crystal	symmetry	case	functional	remark	result
Sn$_3$SeTe$_2$	No. 164	-0.5% uniaxial deformation along [0001]	PET-OMAD-S (machine-learned potential)	-	frequency of the lowest Γ-point optical mode (negative values denote imaginary frequencies) 29.06 cm^-1
Nb-Os-Co compound Nb$_2$Os$_3$Co	No. 166	-	DFT-r2SCAN	-	mean atomic volume 15.0 A^3/atom
Au-In-Sn-Bi compound AuIn$_2$SnBi	No. 156	(0001) in-plane biaxial strain of +3%	DFT-PBEsol	-	D(E) averaged from about 0.2 eV below to about 0.2 eV above E$_F$ 0.452 states/eV per atom; half-trace of the in-plane stress tensor (compression negative) 1.467 GPa
MgMn2O8	P-3m1	-	PET-OMat-S+D3(BJ) (machine-learned potential)	-	mean atomic volume 14.1 A^3/atom
Ni$_2$GeSi	No. 129	-	mBEEF	-	calculated E$_g$ 0.00 eV
LuInAl2O6	P4/mmm	-	rev-vdW-DF2	-	mean atomic volume 10.0 A^3/atom
Hg$_2$Zn$_2$STe$_3$	No. 47	-	DFT (LDA)	-	D(E) averaged from about 0.2 eV below to about 0.2 eV above E$_F$ 0.366 states/eV per atom
Ac4SiGeI4	P2/m	+1.2% biaxial strain in the (001) plane	PET-OMat-S+D3(BJ) (machine-learned potential)	-	half-trace of the in-plane stress tensor (compression negative) 0.566 GPa
Ag$_2$PF$_8$	No. 12	-	rev-vdW-DF2	-	mean bond length between the P site and its 6 nearest neighbours 1.636 Å
scandium nickel oxide (ScNiO$_3$)	No. 62	ferromagnetic (001) planes stacked antiferromagnetically	DFT-r2SCAN	-	mean atomic volume 9.6 A^3/atom
strontium lithium arsenide (SrLiAs)	No. 194	-	r²SCAN0	-	calculated min. direct gap 2.889 eV
K$_2$SiAsP	No. 46	-0.8% uniaxial deformation along [001]	DFT-r2SCAN	-	mean atomic volume 28.3 A^3/atom
Tl$_2$TeO$_4$	No. 139	-	DFT-r2SCAN	-	ΔH$_f$ -0.99 eV/atom
Fe-Pd-Pt compound FePd$_6$Pt	No. 123	-	PBEsol+DMFT	-	calculated E$_g$ 0.00 eV
TiNAt	No. 59	-	r²SCAN+D3(BJ)	-	compression modulus 48 GPa
Ga$_3$Al$_3$Sb$_2$PAs$_3$	No. 8	+1.5% uniaxial deformation along [100]	DFT-HSE06	-	calculated min. direct gap 1.746 eV; hole effective mass m$_h$* harmonically averaged over directions 0.190 m_e; E$_{strained}$ − E$_{unstrained}$ 1.828 meV atom⁻¹; uniaxial stress (tension positive) 1.669 GPa
W$_4$BC	No. 13	(100) in-plane biaxial strain of -1.5%	DFT-PBEsol	-	mean atomic volume 12.4 A^3/atom
Mn-Co-Ni compound Mn$_3$Co$_2$Ni$_7$	No. 47	-1.5% uniaxial deformation along [100]	PET-OMat-S (machine-learned potential)	-	mean atomic volume 11.2 A^3/atom
hafnium zirconium niobium oxide (HfZr$_2$NbO$_8$)	No. 139	-	DFT-r2SCAN	doubtful: a missing or small moment may come from starting with too little spin, or none	calculated E$_g$ 0.00 eV
HZnOF	No. 31	-	SevenNet-0 (machine-learned potential)	-	ΔH$_f$ -1.65 eV/atom
silver manganese fluoride (Ag$_3$MnF$_7$)	No. 8	-	DFT-PBEsol	-	ΔH$_f$ -1.57 eV/atom
Rh4Co6NiRu	P-1	-	DFT-r2SCAN	doubtful	mean atomic volume 12.3 A^3/atom
manganese iron phosphide (MnFe$_3$P$_4$)	No. 25	-	DFT (LDA)	-	D(E) averaged from about 0.2 eV below to about 0.2 eV above E$_F$ 0.776 states/eV per atom
Mg2GeO4	I-42d	-	DFT-r2SCAN	-	frequency of the lowest Γ-point optical mode (negative values denote imaginary frequencies) 113.8 cm^-1